DFT results

Calculations on the etch step (*Si)2(*SiH)Si(OH) + H2O(g) + NH3(g) → (*Si)(*SiH)Si(OH)2 + *SiH + NH3(g) (H2O breaking the Si-Si back bond, with NH3 as the proton's relay) on Si(100)-(2×1), with one H on each dimer atom (1.18 nm² cell) with r²SCAN+rVV10 (remark: the saddle covers only a later part of the step) yield a barrier ZPE correction (referenced to the adsorbed initial state) of -0.11 eV and a ΔE$_{ZPE}$ of the transition state vs. separated reactants of 0.05 eV. With r²SCAN+rVV10, we obtain for the reaction O-H* + MoO2Cl2 → O-MoO2Cl* + HCl (first ligand exchange) on amorphous HfO$_{2}$ with an areal OH density of 6.7 groups/nm² (A = 1.19 nm² per surface cell) (remark: one patch of a glass that a learned potential made; the saddle may be that of another motion) a zero-point vibrational contribution to the activation energy out of the adsorbed precursor state of -0.13 eV and a ΔE$_{ZPE}$ of the TS with respect to the separated reactants of -0.08 eV. With r²SCAN+rVV10, we obtain for the reaction O-H* + Si2Cl6 → O-Si(SiCl3)Cl2* + HCl (first ligand exchange; SiCl3 = trichlorosilyl) on amorphous SiO2 with 4.1 OH per nm² (1.45 nm² cell) (remark: one patch of a glass that a learned potential made) a zero-point vibrational contribution to the activation energy out of the adsorbed precursor state of -0.01 eV, a ΔE$_{ZPE}$ of the TS with respect to the separated reactants of 0.00 eV, a ZPE shift of the initial-state adsorption energy (before reaction) of 0.02 eV and a ΔZPE of reaction (separated reactants → separated products) of -0.13 eV. Calculations on the reaction Si2H6(g) + Cl* → SiH3* + SiH3Cl(g) (exchange with a surface group; the two bonds swap partners) at a surface Ge atom next to Ge on chlorine-passivated silicon (001) surface with 2×1 periodicity (A = 2.36 nm² per surface cell) with r²SCAN+rVV10 yield a zero-point vibrational contribution to the activation energy out of the adsorbed precursor state of -0.01 eV, a ΔE$_{ZPE}$ of the TS with respect to the separated reactants of 0.00 eV, a ZPE shift of the initial-state adsorption energy (before reaction) of 0.02 eV and a ΔZPE of reaction (separated reactants → separated products) of 0.04 eV. Calculations on the etch step (*N)2(*NH)SiF + NH3(g) → (*N)2SiF(NH2)···*NH2 (NH3 adding across the Si-N back bond (to *NH)) on β-Si$_{3}$N$_{4}$(0001) with NH$_{2}$ and NH coverages of 6.0 and 6.0 nm⁻² (simulation cell of 1.50 nm²) with r²SCAN+rVV10 yield a barrier ZPE correction (referenced to the adsorbed initial state) of -0.07 eV, a ΔE$_{ZPE}$ of the transition state vs. separated reactants of -0.02 eV, a zero-point energy term in the adsorption energy of the pre-reaction complex of 0.05 eV and a ZPE correction to ΔE$_{rxn}$ (product relative to separated reactants) of 0.13 eV. With r²SCAN+rVV10, we obtain for the ligand transfer F* + TiCl4 → Cl* + TiFCl3, which hands Cl to a top Sn atom (originally bonded to 6 F) on SnF4(001) (1.65 nm² cell) a ZPE correction to E$_{a}$ (from the adsorbed state) of 0.00 eV, a ZPVE correction to the saddle-point energy relative to isolated reactants of 0.02 eV, a zero-point energy change upon adsorption prior to reaction of 0.02 eV and a ΔZPE of reaction (separated reactants → separated products) of 0.00 eV. Calculations on the reaction Cl* + H* → HCl(g) (recombinative desorption) at the two atoms of one dimer (Si-Cl and C-H) on otherwise hydrogen-terminated Si(001) 2x1 surface (A = 2.36 nm² per surface cell) with r²SCAN+rVV10 yield a ZPVE correction to the activation barrier of -0.19 eV and a zero-point vibrational contribution to the energy of reaction to the separated products of -0.15 eV. Calculations on the etch step *PtO + *O → PtO2(g) (the Pt is an adatom, and takes O from the terrace) on Pt(111) at a terrace loading of 8.4 O/nm² (surface area of 1.07 nm² per cell) with r²SCAN+rVV10 (remark: the saddle may be that of another motion) yield a zero-point vibrational energy correction to the activation barrier of -0.02 eV. With r²SCAN+rVV10, we obtain for the reaction BH* → B* + H* (decomposition of an adsorbed fragment; the group's H moves to a surface Ge atom that is bonded to its site) bridging neighbouring atoms of two dimers in one row (Ge and Ge) on otherwise clean Ge(001)-2×1 (2.56 nm² cell) (remark: other bonds change too; the surface rearranged as it relaxed) a ZPVE correction to the activation barrier of -0.11 eV and a zero-point correction to ΔE$_{rxn}$ of -0.05 eV. Calculations on the ligand transfer F* + Si(CH3)4 → CH3* + SiF(CH3)3, which hands CH3 to a top Y atom (originally bonded to 3 O and 3 F) on bixbyite-structure Y$_{2}$O$_{3}$(111) fluorinated to 3.1 F per nm² (surface area of 1.94 nm² per cell) with r²SCAN+rVV10 yield a ZPE correction to E$_{a}$ (from the adsorbed state) of -0.05 eV, a ZPVE correction to the saddle-point energy relative to isolated reactants of -0.04 eV, a zero-point energy change upon adsorption prior to reaction of 0.01 eV and a ΔZPE of reaction (separated reactants → separated products) of -0.06 eV. With r²SCAN+rVV10, we obtain for the reaction O-H* + GaMe3 → O-GaMe2* + CH4 (first ligand exchange) on hydroxylated wurtzite ZnO(0001) with 5.6 bridging OH/nm² (A = 1.08 nm² per surface cell) (remark: a more strongly bound state lies off this path; the polar slab has an unscreened field) a zero-point vibrational contribution to the activation energy out of the adsorbed precursor state of -0.09 eV and a ZPE shift of the initial-state adsorption energy (before reaction) of 0.04 eV.